First-principles data

a free-standing (011) film of 3 cation layers cut from polar orthorhombic (Pca21) ZrO2, polar axis c, bare, faces named by its polarization as cut by r2SCAN+rVV10 (remark: not checked against measurements; the film left that phase as it relaxed, and what it became depends on the search) → average bond distance in metal layer 1 counting from the positively polarised surface 2.061 Å, average bond distance in metal layer 2 counting from the positively polarised surface 2.114 Å, average bond distance in metal layer 3 counting from the positively polarised surface 2.064 Å
a free-standing (011) film of 8 cation layers cut from monoclinic (P21/c) HfO2, at +1.5% biaxial strain, bare by r2SCAN+rVV10 (remark: not checked against measurements) → mean cation–anion bond length in cation layer 1 (numbered from the surface, average of the two faces) 2.062 Å, mean cation–anion bond length in cation layer 2 (numbered from the surface, average of the two faces) 2.123 Å, mean cation–anion bond length in cation layer 3 (numbered from the surface, average of the two faces) 2.126 Å, mean cation–anion bond length in cation layer 4 (numbered from the surface, average of the two faces) 2.133 Å
slab model of the monoclinic Hf0.5Zr0.5O2 (111) surface (P21/c, free-standing, 10 cation layers), Hf and Zr ordered on alternating planes, unpassivated by r2SCAN+rVV10 (remark: not checked against measurements) → ⟨d_bond⟩ in cation layer 1 from the higher-E_vac face 2.106 Å, ⟨d_bond⟩ in cation layer 2 from the higher-E_vac face 2.131 Å, ⟨d_bond⟩ in cation layer 3 from the higher-E_vac face 2.133 Å, ⟨d_bond⟩ in cation layer 4 from the higher-E_vac face 2.134 Å, ⟨d_bond⟩ in cation layer 5 from the higher-E_vac face 2.134 Å, ⟨d_bond⟩ in cation layer 6 from the higher-E_vac face 2.134 Å